Computed values

Calculations on the reaction Si-O + H2O → Si-OH + H-O of one molecule with one Si-O bond in BPSG with an atomic ratio B:P:Si = 3:2:14 (modeled as Si28B6P4O75) (one bond chosen as representative, 1.64 Å long, coordination 4 O at the attacked Si and 2 Si at the leaving O, angle at that O 128°) with transition-state theory on r²SCAN+rVV10 (remark: not checked against measurements; the glass is a bond-switching model; a higher saddle may lie on the way; no tunnelling or back reaction) yield a log10 of the attempt frequency in s⁻¹ at 25 °C, including the zero-point energy factor of 12.8, a log10 of the rate constant in s⁻¹ from the pre-reaction complex at 400 °C of -0.4, a log10(r/s⁻¹) for the per-bond rate r at 400 °C and an equilibrium gas pressure of 1 bar of -4.1, a log10 of the attempt frequency in s⁻¹ at 400 °C, including the zero-point energy factor of 12.1, a log10 of the rate constant in s⁻¹ from the pre-reaction complex at 900 °C of 4.7 and a log10(r/s⁻¹) for the per-bond rate r at 900 °C and an equilibrium gas pressure of 1 bar of -0.2.
With transition-state theory on r²SCAN+rVV10, we obtain for the reaction Si-N + HBr → Si-Br + H-N of one molecule with one Si-N bond in Si2N2O in non-crystalline form (one 1.73 Å bond picked for low TS energy and forming Si–N–Si angles of 93° and 156°, with 1 O and 3 N on the attacked Si and 3 Si on the leaving N) (remark: not checked against measurements; a learned potential made the glass; the highest of 2 saddles; rough, as the saddle's unstable mode wasn't resolved; the attacked bond doesn't fully break; a higher saddle may lie on the way; no tunnelling or back reaction) a log10 of the attempt frequency in s⁻¹ at 900 °C, including the zero-point energy factor of 12.0.
With transition-state theory on r²SCAN+rVV10, we obtain for the reaction Si-H + H2 → Si-H + H2 of one molecule with one Si-H bond in amorphous SiCN:H with a hydrogen content of 39 at.% (simulation cell Si36N22C28H54) (at one 1.49 Å Si–H bond selected for a low transition-state energy, attacked Si coordinated by 1 H, 2 N and 1 C, leaving H by 1 Si) (remark: not checked against measurements; the glass is a bond-switching model; other bonds change too; rough, as the saddle's unstable mode wasn't resolved; no tunnelling or back reaction) a log10 of the attempt frequency in s⁻¹ at 900 °C, including the zero-point energy factor of 10.2.
With transition-state theory on r²SCAN+rVV10, we obtain for the reaction Si-H + HF → Si-F + H2 of one molecule with one Si-H bond in silicon-rich hydrogenated amorphous silicon nitride (SiN:H) with 13% H (modelled as Si52N56H16) (at one 1.47 Å bond picked for a low transition state, with the attacked Si bonded to 1 H and 3 N, and the leaving H to 1 Si) (remark: not checked against measurements; the glass is a bond-switching model; the highest of 2 saddles; the H passes by way of another atom; no tunnelling or back reaction) a log10 of the attempt frequency in s⁻¹ at 900 °C, including the zero-point energy factor of 12.8.
With transition-state theory on r²SCAN+rVV10, we obtain for the reaction Si-O + H2O → Si-OH + H-O of one molecule with one Si-O bond in Si4O5N2 in non-crystalline form (one bond chosen for a low TS, 1.64 Å long, coordination 3 O + 1 N at the attacked Si and 2 Si at the leaving O, angle at that O 94°) (remark: not checked against measurements; a learned potential made the glass; no tunnelling or back reaction) a log10 of the attempt frequency in s⁻¹ at 900 °C, including the zero-point energy factor of 11.8.
Calculations on the reaction Si-O + H2O → Si-OH + H-O of one molecule with one Si-O bond in amorphous SiOCN with 11 at.% H (Si40O40N18C10H14 model) (one bond chosen for a low TS, 1.68 Å long, coordination 2 O + 2 C at the attacked Si and 2 Si at the leaving O, angle at that O 133°) with transition-state theory on r²SCAN+rVV10 (remark: not checked against measurements; the glass is a bond-switching model; the attacked bond doesn't fully break; no tunnelling or back reaction) yield a log10 of the attempt frequency in s⁻¹ at 900 °C, including the zero-point energy factor of 13.3.
With transition-state theory on r²SCAN+rVV10, we obtain for the reaction Si-OH + NH3 → Si-NH2 + H2O of one molecule with one Si-OH bond in a-SiO2 (1 OH per 6 Si, Si36O75H6 supercell) (for a representative 1.61 Å bond between the Si under attack (bound to 4 O) and the leaving-group O (bound to 1 H and 1 Si, bond angle 123°)) (remark: not checked against measurements; the glass is a bond-switching model; no tunnelling or back reaction) a log10 of the attempt frequency in s⁻¹ at 25 °C, including the zero-point energy factor of 13.6, a log10 of the rate constant in s⁻¹ from the pre-reaction complex at 400 °C of -0.6, a log10(r/s⁻¹) for the per-bond rate r at 400 °C and an equilibrium gas pressure of 1 bar of -4.1, a log10 of the attempt frequency in s⁻¹ at 400 °C, including the zero-point energy factor of 12.6, a log10 of the rate constant in s⁻¹ from the pre-reaction complex at 900 °C of 4.7 and a log10(r/s⁻¹) for the per-bond rate r at 900 °C and an equilibrium gas pressure of 1 bar of -0.1.
With transition-state theory on r²SCAN+rVV10, we obtain for the reaction Si-O + HBr → Si-Br + H-O of one molecule with one Si-O bond in CH2-bridged OSG (SiCOH) with CH2 at 25% of the bridging sites (modeled as Si32C16O48H32) (one bond chosen for a low TS, 1.63 Å long, coordination 3 O + 1 C at the attacked Si and 2 Si at the leaving O, angle at that O 130°) (remark: not checked against measurements; the glass is a bond-switching model; rough, as the saddle's unstable mode wasn't resolved; the attacked bond doesn't fully break; no tunnelling or back reaction) a log10 of the attempt frequency in s⁻¹ at 25 °C, including the zero-point energy factor of 10.8, a log10 of the rate constant in s⁻¹ from the pre-reaction complex at 400 °C of 3.4, a log10(r/s⁻¹) for the per-bond rate r at 400 °C and an equilibrium gas pressure of 1 bar of -1.9, a log10 of the attempt frequency in s⁻¹ at 400 °C, including the zero-point energy factor of 11.4, a log10 of the rate constant in s⁻¹ from the pre-reaction complex at 900 °C of 6.9 and a log10(r/s⁻¹) for the per-bond rate r at 900 °C and an equilibrium gas pressure of 1 bar of 1.1.